Calculated properties

formula; symmetry; case; theory; remark; result
monoclinic HfO2; P21/c; P_O, on the O site with 4 Hf neighbours at a mean 2.20 Å, net spin 0 μB at charge +3 and 1 μB at charge +2, in a metastable form at charge +2; DD-r2SCAN; "it has rearranged away from the named sites; one charge is never the lowest (negative U); such values missed their lab check"; "E(q = +3, R_eq of q = +2) − E(q = +3, R_eq of q = +3) 1.23 eV; HR factor, q = +3, starting at the q = +2 geometry 41; effective phonon energy at charge +3, +3/+2 configuration coordinate 25 meV; E(q = +2, R_eq of q = +3) − E(q = +2, R_eq of q = +2) 1.09 eV; HR factor, q = +2, starting at the q = +3 geometry 34; effective phonon energy at charge +2, +3/+2 configuration coordinate 26 meV"
β-Si3N4; P63/m; N on Si's site, net spin 0 μB at charge +1 and 1 μB at charge 0; HSE06; such values missed their lab check; "E(q = +1, R_eq of q = 0) − E(q = +1, R_eq of q = +1) 1.04 eV; HR factor, q = +1, starting at the q = 0 geometry 16; effective phonon energy at charge +1, +1/0 configuration coordinate 60 meV; E(q = 0, R_eq of q = +1) − E(q = 0, R_eq of q = 0) 2.57 eV; HR factor, q = 0, starting at the q = +1 geometry 62; effective phonon energy at charge 0, +1/0 configuration coordinate 39 meV"